substrate-free ZrO₂ film with a thickness of 8 cation layers, cut parallel to the (011) plane of the polar Pca21 crystal, polar axis c, with 3 × (O added as a peroxide) on each face per 38 Å² cell by r²SCAN+rVV10 (remark: not checked against measurements) => mean bond length of peroxide O bound to 3 cations (at the polarization's positive face) 2.26 Å, mean Bader charge of peroxide O bound to 3 cations (at the polarization's positive face) -0.78 e
substrate-free HfO₂ film with a thickness of 8 cation layers, cut parallel to the (101) plane of the polar Pca21 crystal, polar axis c, with 3 × (O added as a peroxide) on each face per 36 Å² cell by r²SCAN+rVV10 (remark: not checked against measurements; it may have no barrier to the lower form; only metastable) => mean bond length of peroxide O bound to 3 cations (at the polarization's negative face) 2.17 Å, mean Bader charge of peroxide O bound to 3 cations (at the polarization's negative face) -0.79 e
substrate-free Hf₀.₅Zr₀.₅O₂ film with a thickness of 5 cation layers, cut parallel to the (111) plane of the polar Pca21 crystal, polar axis c, Hf and Zr in alternate planes, with 4 × (O added as a peroxide) on each face per 45 Å² cell by r²SCAN+rVV10 (remark: not checked against measurements) => mean bond length of peroxide O bound to 3 cations (at the polarization's positive face) 2.26 Å, mean Bader charge of peroxide O bound to 3 cations (at the polarization's positive face) -0.71 e
4-cation-layer rutile (P42/mnm) TiO₂(110) slab in vacuum, 2×1 cell, with 2 × (O added as a peroxide) on each face per 38 Å² cell by r²SCAN+rVV10 (remark: not checked against measurements) => mean bond length of peroxide O bound to 3 cations (at the surface) 2.12 Å, mean Bader charge of peroxide O bound to 3 cations (at the surface) -0.67 e